Computed values

alpha-quartz SiO2, C-for-Si substitution, charge -1, spin 1/2, about C1 symmetry, nucleus: O with 1 C at 1.36 Å and 1 Si at 1.63 Å, 1.36 Å from the atom with the most spin, the higher in isotropic coupling's size of 2 such by r2SCAN on HSE06 geometries (remark: this charge is never the stable one) → electric quadrupole interaction constant eQV_zz/h of O-17 -9.04 MHz, atomic spin population (Voronoi partitioning) 0.085 electrons
alpha-Al2O3 (R-3c), Fe on Al's site, charge +2, spin 3/2, about C3 symmetry, nucleus: O with 4 Al at 1.84 to 2.00 Å, 3.48 Å from the atom with the most spin, mean of 3 alike by r2SCAN on HSE06 geometries → electric quadrupole interaction constant eQV_zz/h of O-17 2.03 MHz, atomic spin population (Voronoi partitioning) 0.012 electrons